Simulation summary

r²SCAN predicts that tetragonal Ti2N2F (I4/mmm) has a modulus of elasticity in shear of 122 GPa and a modulus of elasticity in tension of 309 GPa. r²SCAN predicts that rhombohedral Al3Ni4Mn (R-3m) has a modulus of elasticity in shear of 61 GPa and a modulus of elasticity in tension of 163 GPa.